bare θ-TaN(0001), ending in Ta, surface Ta atom (bonded to 3 N, and to O of the adsorbate; level with the adsorbate-free surface's top heavy atom; one of 3 alike) beside reacted iPrOH (split into C3H7O (on Ta) and H (on Ta)), coverage 1.12 per nm² by r2SCAN ΔSCF on r2SCAN+rVV10 geometries (remark: its lab check passed, but had no case like this; the surface is metastable, as it has a lower form; other products may be lower) -> EB(Ta 4f7/2) − EB(substrate Ta 4f7/2) -0.63 eV, Ta 4f7/2 BE shift from the substrate line (initial-state part only) -0.18 eV, Ta 4f7/2 final-state shift vs. the substrate line -0.45 eV
Al2O3(0001) (α phase, clean surface), Ta atom (bonded to 4 N, and to O of the surface) of intact adsorbed Ta(NtBu)(NEt2)3, coverage 0.73 per nm² by PBEsol ΔSCF on r2SCAN+rVV10 geometries (remark: not checked against measurements; partly dissociated, with a bond stretched by over 18%; less sure for a transition metal in a compound) -> core-level Ta 4f7/2 binding-energy shift (relative to Ta bonded to 4 N in gaseous Ta(NtBu)(NEt2)3) 1.17 eV